Simulation summary

formula	symmetry	system	theory	mean isomer shift against a source in SmPd3 [mm/s]
Gd7 O12	R3̄	155Gd Mössbauer spectrum	DFT-r2SCAN	0.40
Gd5Rh3	P63/mcm	155Gd Mössbauer spectrum	DFT-r2SCAN	0.00
Gd3 Zn11	Immm	155Gd Mössbauer spectrum	DFT-r2SCAN	0.46
Al1 Au3 Gd3 Mg2	Amm2	155Gd Mössbauer spectrum	DFT-r2SCAN	0.31